{"compound": "ZnTe", "space_group": "F-43m", "system": "vacancy of Zn next to a vacancy of Zn, in its lowest form at each charge", "method": "DD-r2SCAN", "remark": "not checked against measurements", "min eig(Pij), elastic dipole tensor, q = -2, EF − E_VBM = 0 (positive for expansion) [eV]": -11.3, "middle of the three eigenvalues of the elastic dipole P, charge state q = -2, Fermi level pinned at the VBM, P > 0 for expansion [eV]": -4.0, "most positive principal value of the elastic dipole tensor for charge state -2, Fermi level pinned at the VBM (positive for an expansive defect) [eV]": -3.1}
{"compound": "a-In-Ga-O (cation ratio In:Ga = 1:5)", "system": "O atom (neighbours Ga at 1.87 Å (which has 4 O), Ga at 1.88 Å (5 O), Ga at 1.90 Å (3 O); 2.64 Å from the defect) at interstitial H (charge -1; as H on metal; nearest metals Ga at 1.5 Å, Ga at 3.0 Å, Ga at 3.0 Å, Ga at 3.2 Å and Ga at 3.3 Å)", "method": "HSE06 ΔSCF on r2SCAN geometries", "remark": "not checked against measurements; a learned potential made the glass; usually not the lowest form at this charge; without the cell's charged background, about 0.2 eV higher per unit of positive charge", "O 1s chemical shift in binding energy, referenced to the average of all O sites in the defect-free film [eV]": 0.09}
{"compound": "substitutional Ta on the Rh site at the Σ3 (111)[1-10] symmetric tilt grain boundary of CsCl-type RhAl", "system": "0.61 nm² per solute atom", "method": "DFT (PBEsol)", "remark": "not checked against measurements", "E_seg at the most stable segregation site, relative to a substitutional site in bulk RhAl (negative if bound) [eV]": -1.74}
{"compound": "bare monoclinic HfO2(001)", "system": "B atom (bonded to 3 F, and to O of the surface) of intact adsorbed BF3, coverage 0.95 per nm²", "method": "PBEsol ΔSCF on r2SCAN+rVV10 geometries", "remark": "not checked against measurements; the surface is metastable, as it has a lower form; partly dissociated, with a bond stretched by over 18%; at best metastable, as a reacted form is lower; a bond of the surface opens", "B 1s core-level shift with respect to B bound to 3 F atoms in gaseous BF3 [eV]": -2.77}
{"compound": "nitrogen adatom on hafnium (0001)", "method": "transition-state theory on RPBE with PBEsol's prefactor", "remark": "the same calculation in r2SCAN+rVV10 missed its lab check on barriers; the program warned about an electronic state; the slab's magnetism may be an artefact", "adatom hop rate per path along the easy diffusion direction at 25 °C [s⁻¹]": 0.00015, "adatom hop rate per path along the easy diffusion direction at 100 °C [s⁻¹]": 0.41, "adatom hop rate per path along the easy diffusion direction at 250 °C [s⁻¹]": 3400, "adatom hop rate per path along the easy diffusion direction at 400 °C [s⁻¹]": 510000}
{"compound": "α-quartz SiO2(10-10) with 7.6 × 10¹⁴ vicinal silanols cm⁻²", "system": "etch step (*O)3Si(OH) + HF(g) + H2O(g) → (*O)3SiF + H2O(g) + H2O(g) (HF replacing OH, with H2O as the proton's relay), 1.31 nm² surface cell", "method": "transition-state theory on HSE06-D3(BJ)//r2SCAN+rVV10", "remark": "r2SCAN+rVV10 missed its lab check on barriers; the products lie above the transition state; the saddle may be that of another motion", "log10 k (k in s⁻¹, reaction from the adsorbed state, 25 °C)": -9.6, "log10 k (k in s⁻¹, reaction from the adsorbed state, 250 °C)": 0.2, "log10 k (k in s⁻¹, reaction from the adsorbed state, 600 °C)": 5.6}
{"compound": "gaseous ZnEt(OH)", "system": "name: ethyl(hydroxo)zinc", "method": "binary-encounter-Bethe (BEB) theory on G0W0 levels//ωB97X-D3(BJ)", "remark": "not checked against measurements", "⟨σ_ion v⟩ for Maxwellian electrons at kT_e = 2 eV [m³/s]": 2.1e-16, "⟨σ_ion v⟩ for Maxwellian electrons at kT_e = 3 eV [m³/s]": 1.9e-15, "⟨σ_ion v⟩ for Maxwellian electrons at kT_e = 5 eV [m³/s]": 1.3e-14, "⟨σ_ion v⟩ for Maxwellian electrons at kT_e = 10 eV [m³/s]": 7e-14}
{"compound": "Mn on Mo at the coincident-site interface of tetragonal MoSi2 (110) and β Si3N4 (0001)", "system": "substituting on the most compressed Mo site, one solute atom per 0.53 nm², matched at 3:1 surface cells, rotated by 29.9°, Si3N4 strained by 3.1% and 2.8%", "method": "r2SCAN meta-GGA", "remark": "not checked against measurements; an idealized interface, with no sites tried inside the Si3N4", "E_seg vs. substitutional solute in bulk MoSi2 (E_seg < 0: segregation favored) [eV]": -1.84}
{"compound": "zinc-blende boron nitride", "system": "Ni atom occupying a B lattice site (Ni(B)), charge 0, spin 3/2, about Td symmetry, nucleus: B with 4 N at 1.53 to 1.58 Å, 2.6 Å from the atom with the most spin, mean of 12 alike", "method": "r2SCAN on HSE06 geometries", "remark": "the sign means little, as η is near 1", "¹¹B quadrupolar coupling constant CQ [MHz]": 0.23}
{"compound": "beta-silicon nitride", "system": "P atom occupying a Si lattice site (P(Si)), net charge -1, off-centre P in the optimised geometry, akin to an interstitial with an adjacent vacancy", "method": "HSE06 (partly with r2SCAN force constants) + T-matrix", "remark": "not checked against measurements; the defect's scattering is probably a little low; a charged defect's resonance can depend on the cell's size; this method makes the pure crystal's conductivity far too high", "lowest resonance frequency of phonon scattering from scattering phase shifts, sharp and broad resonances alike [THz]": 5.4}
{"compound": "wurtzite AlN with Mg on 16.7% of the cation sites and Si on 16.7% of the cation sites", "system": "(0001) film at +1% biaxial strain, one quasi-random Al32Mg8Si8N48 cell, uniform polarization reversal through the layered hexagonal structure", "method": "r2SCAN+rVV10", "remark": "not checked against measurements", "switching barrier Eb [meV per formula unit]": 364.6, "end-point energy difference of the switching path (final minus initial) at fixed dopant arrangement [meV per formula unit]": 1.1, "Psp (half the switching charge along c) [μC cm⁻²]": 129.7}
{"compound": "bare Si0.5Ge0.5(100), with buckled dimers (p(2×2))", "system": "C atom (in CH3; bonded to 3 H, and to Si of the surface) of reacted AlMe2(OiPr) (split into C4H10AlO (on Ge and Si) and CH3 (on Si)), coverage 0.82 per nm²", "method": "HSE06 ΔSCF on r2SCAN+rVV10 geometries", "remark": "not checked against measurements; one random arrangement of the alloy; other products may be lower", "C 1s BE shift from the gas-phase DMAI value for C with bonds to 3 H and Al [eV]": -0.70}
{"compound": "Mo at the Σ3 (111)[1-10] symmetric tilt grain boundary in bcc W", "system": "solute in place of W, solute density per area 5.75 nm⁻²", "method": "r2SCAN meta-GGA", "minimum Mo-W distance [Å]": 2.69, "Q_Bader of solute Mo [e]": 0.18, "grain boundary expansion relative to the clean boundary, measured along the boundary normal [Å]": -0.03}
{"compound": "ordered Hf0.5Zr0.5O2", "space_group": "Pc", "system": "F–Y defect pair (F(O)–Y(Zr)), polar orthorhombic phase, Hf and Zr in alternate (001) planes, charge +1, spin 1/2, on the O site with 1 Hf and 2 Zr at a mean 2.11 Å, about C1 symmetry, nucleus: O with 2 Hf at 2.05 to 2.29 Å and 1 Zr at 2.17 Å, 2.39 Å from the atom with the most spin", "method": "r2SCAN on HSE06 geometries", "remark": "a lower, rearranged state exists; in a test radical the isotropic part was over 25% off the all-electron value", "¹⁷O isotropic hyperfine coupling constant [MHz]": -45.1, "anisotropic part b of the ¹⁷O hyperfine interaction (A∥ = a_iso + 2b) [MHz]": -44.2}
{"compound": "surface reaction CCN_ads → CN_ads + C_ads over Pt(111)", "method": "harmonic transition-state theory on RPBE//rev-vdW-DF2", "log10 of the rate constant of the forward reaction in s⁻¹ at 200 °C": -3.4, "log10 of the rate constant of the forward reaction in s⁻¹ at 300 °C": -0.6, "log10 of the rate constant of the forward reaction in s⁻¹ at 400 °C": 1.5, "log10 of the site-normalized backward rate constant in s⁻¹ at unit coverages, 300 °C": 6.0}
{"compound": "a-ZrO2-coated a-Al2O3", "system": "Zr atom (bonded to 6 O at 2.04 to 2.24 Å; 3.6 Å from the defect's centre; 3.6 Å into the amorphous ZrO2 from the interface) at an O vacancy (charge 0; 4.2 Å into the amorphous ZrO2 from the interface) in a stack", "method": "HSE06 hybrid DFT", "remark": "one small model of the interface; includes a wider rearrangement of the stack", "ground-state intrinsic atomic orbital (IAO) charge on the zirconium atom [e]": 1.58}
{"compound": "wurtzite aluminum nitride", "space_group": "P63mc", "system": "Ga–H defect pair (Ga(Al)–H(i)), charge 0, spin 1/2, about Cs symmetry, nucleus: Al with 4 N at 1.88 to 1.90 Å, 3.97 Å from the atom with the most spin", "method": "r2SCAN on HSE06 geometries", "remark": "this charge is never the stable one", "²⁷Al quadrupolar coupling constant [MHz]": 1.80, "spin-up minus spin-down electron count in the atom's Voronoi cell [electrons]": 0.012}
{"compound": "RuAl", "space_group": "Pm-3m", "system": "randomly placed interstitial B atoms, 11.8 per 100 lattice sites", "method": "r2SCAN on PBEsol geometries", "electronic density of states at the Fermi energy, N(EF) [states/(eV atom)]": 0.21}
{"compound": "initially bare Si(100), with buckled dimers (p(2×2)), after adding 13.5 F per nm²", "system": "one impact of a neutral 5 eV H atom, incident along the normal, aimed at a point 0.1 Å from the highest Si atom, on a line that passes 1.30 Å from F 0.8 Å above the top and 1.50 Å from F 0.6 Å above the top, slab at 0 K, depths below the host's highest atom, negative above it", "method": "r2SCAN molecular dynamics", "remark": "one trajectory, not a mean", "projectile kinetic energy at 0.3 fs [eV]": 5.02, "projectile kinetic energy at 2.3 fs [eV]": 4.99, "projectile kinetic energy at 4.4 fs [eV]": 4.72, "projectile kinetic energy at 6.8 fs [eV]": 3.28, "projectile kinetic energy at 8.9 fs [eV]": 0.66, "projectile kinetic energy at 10.5 fs [eV]": 3.69}
{"compound": "gas-phase ligand exchange W((CH3)3CN)2(N(CH3)2)2 + BH3 → WH((CH3)3CN)2(N(CH3)2) + BH2N(CH3)2", "method": "ωB97M-V//ωB97X-D3(BJ)", "remark": "not checked against measurements", "molar reaction enthalpy ΔrH at T = 298 K [kJ/mol]": -108.7, "Gibbs free energy change for the reaction at 100 °C and 1 bar [kJ/mol]": -114.9, "Gibbs free energy change for the reaction at 200 °C and 1 bar [kJ/mol]": -117.5, "Gibbs free energy change for the reaction at 300 °C and 1 bar [kJ/mol]": -120.1, "Gibbs free energy change for the reaction at 400 °C and 1 bar [kJ/mol]": -122.8}
{"compound": "reaction AlH3(N(CH3)3)* → AlH2(N(CH3)3)* + H* on Ru(0001) precovered with 3.1 Me-amd per nm²", "system": "1.59 nm² cell, Me-amd: N,N'-dimethylacetamidinate", "method": "harmonic transition-state theory on rev-vdW-DF2", "remark": "this method missed its lab check on clean surfaces' barriers; may be too fast, as any rise to the separated fragments isn't counted", "log10 of the rate constant of the forward reaction in s⁻¹ at 200 °C": 12.2, "log10 of the rate constant of the forward reaction in s⁻¹ at 300 °C": 12.4, "log10 of the rate constant of the forward reaction in s⁻¹ at 400 °C": 12.6, "log10 of the unblocked reaction probability per gas-surface encounter at 300 °C (no blocking by the layer)": 0.0}
{"compound": "uncovered (0001) surface of the hexagonal phase of La2O3", "system": "ordered monolayer of the phosphonic acid C18H39O3P (R-PO(OH)2 → RPO3H* + H*, R = octadecyl, H* on a surface anion)", "method": "optB88-vdW on rev-vdW-DF2 geometries", "remark": "this kind of calculation missed its lab check; at one density or more, protons moved, so the layer isn't quite the equation's product; at one density or more, includes a rearrangement of the surface", "packing density with the lowest energy per molecule among 2.99, 3.74 and 4.99 [molecules/nm²]": 2.99}
{"compound": "ordered AlSb0.5As0.5", "space_group": "P-4m2", "system": "Ge atom occupying a Sb lattice site (Ge(Sb)), ordered alloy", "method": "HSE06 hybrid DFT", "remark": "not checked against measurements", "max. stable charge state q [e]": 0.00, "lower end of the stable charge-state range [e]": -1}
{"compound": "inward diffusion of H at the Si/Ti-terminated C54-TiSi2(131) surface", "system": "axes a < b < c, 1.4 H atoms/nm², from its most stable site up to 2.15 Å deep to that 2.15 to 4.3 Å deep", "method": "rev-vdW-DF2", "remark": "not checked against measurements", "overall classical barrier height (ZPE excluded) [eV]": 0.36, "zero-point vibrational energy (ZPVE) correction to the barrier height [eV]": -0.08, "kinetic prefactor (300 °C) [s⁻¹]": 1.1e+13}